Simulation summary

monoclinic MoCrSi2(0 0 1) [P21], film thickness 4.7 Å
functional: DFT (PBEsol)
remark: doubtful
nearest-neighbor distance averaged over all atoms: 2.331 Å
distance between the top and bottom atomic planes of the slab: 3.020 Å
smallest interatomic separation: 2.236 Å

triclinic PdBiSb(0 0 1) [P-1], film thickness 12.6 Å
functional: WC
computed bandgap energy: 0.0 eV

cubic MoNiSi(1 1 0) [F-43m], film thickness 9.9 Å
functional: AM05
electronic DOS in a window of about ±0.2 eV centered on the Fermi energy: 1.294 states/eV per atom
spin polarization near E_F: 29.37 %
largest local magnetic moment (spin contribution): 0.703 μ_B

tetragonal MnCoPd6 [P4/mmm]
functional: DFT (PBEsol)
unit-cell parameter a: 3.819 Å
length of lattice vector c: 7.690 Å
D_calc: 11.14 g/cm^3
nearest-neighbor distance averaged over all atoms: 2.689 Å
average distance from Mn to its 12 nearest neighbors: 2.722 Å

rhombohedral FeNiSi4 [R-3m]
functional: PET-OMat-S (machine-learned potential)
E_f: -0.4 eV atom⁻¹

tetragonal K3NbO8 [I-42m], neutral oxygen monovacancy (3-fold site), 24 atoms per supercell
functional: HSEsol
computed widest gap in the density of states around E_F: 4.411 eV
computed energy gap between occupied and unoccupied states: 4.411 eV

trigonal In2Ga3AlN6 [P3m1], neutral aluminum-on-indium antisite (site 2 of 2), pure-element reservoirs, 36-atom supercell
functional: PBE+D3(BJ)
remark: doubtful: it includes the strain energy of another functional's geometry
E_f: -3.8 eV

rhombohedral InAl2BSb4(11-20) [R3m], film thickness 4.2 Å
functional: DFT-LDA
nearest-neighbor distance averaged over all atoms: 2.456 Å
distance between the top and bottom atomic planes of the slab: 3.011 Å
smallest interatomic separation: 2.164 Å